Simulation summary

When an F atom (bonded to Mo; F-Mo 1.87 Å) of intact adsorbed MoF6 on pristine Rh(111) (surface coverage 1.01 nm⁻²) is calculated with PBEsol ΔSCF on r²SCAN+rVV10 geometries (remark: not checked against measurements; a charge-transfer final state, so the main line may lie higher), the core-level F 1s binding-energy shift (relative to F bonded to Mo in gaseous MoF6, after adding the adsorbate-free surface's work function) is -4.85 eV.

When TiSb₂ (I4/mcm) (after r2SCAN structural relaxation) is calculated with r²SCAN+SOC, the product ρλ of resistivity and mean free path (constant mean free path, along a) is 80.4 ×10⁻¹⁶ Ω m², the product ρλ of resistivity and mean free path (constant mean free path, along c) is 59.6 ×10⁻¹⁶ Ω m² and the product ρλ of resistivity and mean free path (constant mean free path, from the conductivity's mean over directions) is 72.0 ×10⁻¹⁶ Ω m².

We ran transition-state theory on r²SCAN+rVV10 on the reaction SiCl4 → SiCl3* + Cl* (opening one of the surface's Si-O bonds) on dried a-SiO₂ substrate with strained Si exposed at the surface and free OH at 1.4 groups/nm² (at a gas pressure of 10 Pa, in a 1.45 nm² simulation cell) (remark: this method missed its lab check on sticking probabilities; one patch of a glass that a learned potential made; the product can fall back, so it assumes a further step that takes 1 s; the slab has a lower form) and found that its log10 of the net rate per site in s⁻¹, ignoring competing reactions (150 °C) is -2.1, its log10 of the net rate per site in s⁻¹, ignoring competing reactions (250 °C) is -1.7, its log10 of the net rate per site in s⁻¹, ignoring competing reactions (350 °C) is -2.1 and its log10 of the net rate per site in s⁻¹, ignoring competing reactions (450 °C) is -3.4.

When an ordered alloy with Bi substituting for 1 of 16 Si atoms in Si (Fd-3m) (neutral Si₁₅Bi supercell, space group F-43m, (111)[11-2] shear, all other stress components relaxed) is calculated with r²SCAN, the true shear stress (at 1.4% shear strain) is 0.52 GPa, the true shear stress (at 3.5% shear strain) is 1.19 GPa, the true shear stress (at 7% shear strain) is 2.16 GPa, the true shear stress (at 10.5% shear strain) is 3.01 GPa, the true shear stress (at 14% shear strain) is 4.07 GPa and the true shear stress (at 17.5% shear strain) is 5.11 GPa.